Calculated properties

formula, space group, theory, result, measured
SnIF, P4/nmm, MS2, density 5.45 g/cm³, -
LaSb2Te5, P4/nmm, optB86b-vdW, density 6.77 g/cm³; energy above competing phases 68 meV/atom; states at Fermi level 0.39 per eV per atom, -
HgPdPt2S4, P42/mmc, r2SCAN, density 8.44 g/cm³; energy above competing phases 87 meV/atom; cohesive energy 3.81 eV/atom, -
ZnPtS2, P4_2/mmc, r2SCAN, density 7.00 g/cm³; energy above competing phases 97 meV/atom, -
Ti2NbSi, Cmcm, r2SCAN, density 5.52 g/cm³; energy above competing phases 26 meV/atom; cohesive energy 5.63 eV/atom; states at Fermi level 0.67 per eV per atom, -
ZnPdO3, P-31c, r²SCAN+rVV10, density 6.92 g/cm³; energy above competing phases 51 meV/atom; cohesive energy 3.90 eV/atom, -
HgNbHSe2, P-6m2, r²SCAN+rVV10, density 7.77 g/cm³; energy above competing phases 20 meV/atom; cohesive energy 3.74 eV/atom, -
CdB4N4, P-6m2, r²SCAN+rVV10, density 3.57 g/cm³; energy above competing phases 39 meV/atom; cohesive energy 6.29 eV/atom; states at Fermi level 0.04 per eV per atom, -
W3Si4O8S6, P-1, r²SCAN+rVV10, density 4.91 g/cm³; energy above competing phases 39 meV/atom; cohesive energy 6.18 eV/atom, -
CsInTe2, C2/c, r²SCAN+rVV10, density 4.85 g/cm³; energy above competing phases 38 meV/atom; cohesive energy 2.97 eV/atom, -
alpha-MoB2, P6/mmm, r2SCAN, density 7.45 g/cm³; cohesive energy 6.26 eV/atom; states at Fermi level 0.488 per eV per atom, "density = 8 g/cm³ (hexagonal), cohesive energy = 6.55 eV per atom (hexagonal, atomization energy from thermochemical data at 298 K)"
Li5MgZnAs3, P3m1, r2SCAN, density 3.47 g/cm³; energy above competing phases 18 meV/atom; cohesive energy 2.73 eV/atom, -